Computed values

At the PBEsol+U level, Zn6TiO8 in Fm-3m, no. 225 (remark: without LO-TO splitting) shows a maximum zone-center phonon frequency (no LO-TO splitting) of 614 1/cm. At the MS2 level, InAlPSb in R3m, no. 160 (remark: doubtful: it includes the strain energy of another functional's geometry) shows a formation energy per atom of -0.22 eV/atom. At the r²SCAN level, MgCd2Zn2Se5 in R3m, no. 160 shows a formation energy per atom of -0.91 eV/atom. At the GAM level, Pt3Au6ZnHg2 in Cmm2, no. 35 ((100)-plane biaxial strain: +1%) shows a computed Eg of 0.00 eV. According to r²SCAN, NbPdGe in I4mm, no. 107 has an atomic volume of 15.8 Å^3/atom. At the r2SCAN+rVV10+SOC level, As2S2Se in R-3m, no. 166 shows a computed Eg of 0.82 eV. Experiment gives As2S2Se (amorphous) an optical gap of 2.1 eV. According to HSE06, Pb4Br4I3Cl in Cm has a computed Eg of 3.17 eV. At the HSE06 level, RhCu3Al4 in P4/mmm, no. 123 shows a computed Eg of 0.00 eV. According to r²SCAN, HfZrZn2 in Fm-3m, no. 225 has an atomic volume of 18.0 Å^3/atom. According to AM05, Cd3Pt6CoNi2 in C2/m, no. 12 has a density of states within about 0.4 eV of the Fermi energy of 0.912 states/eV per atom, a spin polarisation near the Fermi level of -42.16 % and a highest spin magnetic moment among all atomic sites of 1.934 μB. According to r²SCAN, AlPS2Se2 in P1, no. 1 has a transverse elastic wave velocity in the polycrystal of 2.293 km s⁻¹ and a Debye temperature derived from elastic moduli of 259.3 K. According to DD-RSH-CAM, Ca2ScBiO6 in R-3, no. 148 has a computed Eg of 4.98 eV.